Simulation summary

compound; case; functional; remark; result
clean monoclinic HfO₂(001); ordered monolayer of the amine C6H7N (R-NH2 → RNH2*, R = phenyl); r²SCAN+rVV10 on rev-vdW-DF2 geometries; "this kind of calculation missed its lab check; at one density or more, includes a rearrangement of the surface"; packing density with the lowest energy per molecule (out of 2.53 and 3.79) 2.53 molecules/nm²
bare α-Al₂O₃(0001) slab; ordered monolayer of the carboxylic acid C13H23F3O2 (R-COOH → RCOO* + H*, R = 12,12,12-trifluorododecyl, H* on a surface anion); optB88-vdW on rev-vdW-DF2 geometries; "this kind of calculation missed its lab check; at one density or more, includes a rearrangement of the surface; at one density or more, a surface atom has sunk, which raises the work function, and another form may be as low"; packing density with the lowest energy per molecule (out of 2.56, 3.41 and 3.83) 3.83 molecules/nm²
(111) face of bare copper; ordered monolayer of C6H6O (R-OH → RO* + ½ H2, R = phenyl); rev-vdW-DF2; this kind of calculation missed its lab check; packing density with the lowest energy per molecule (out of 3.64, 4.55 and 5.21) 4.55 molecules/nm²
pristine TiN(100); ordered monolayer of the phosphonic acid C4H11O3P (R-PO(OH)2 → RPO3* + H2, R = butyl); optB88-vdW on rev-vdW-DF2 geometries; this kind of calculation missed its lab check; packing density with the lowest energy per molecule (out of 3.2, 3.74 and 4.48) 3.20 molecules/nm²
(110) face of bare tungsten; ordered monolayer of the sulfonic acid C8H18O3S (R-SO3H → RSO3* + ½ H2, R = octyl); r²SCAN+rVV10 on rev-vdW-DF2 geometries; this kind of calculation missed its lab check; packing density with the lowest energy per molecule (out of 3.54, 4.04 and 4.72) 4.72 molecules/nm²
pristine Cu₂O(111); ordered monolayer of the phosphonic acid C12H11O3P (R-PO(OH)2 → RPO3H* + H*, R = biphenyl-4-yl, H* on a surface anion); optB88-vdW on rev-vdW-DF2 geometries; "this kind of calculation missed its lab check; a non-stoichiometric surface may be more stable; at one density or more, not every molecule is bonded to the surface; at one density or more, protons moved, so the layer isn't quite the equation's product; at one density or more, includes a rearrangement of the surface"; packing density with the lowest energy per molecule (out of 3.23 and 4.84) 3.23 molecules/nm²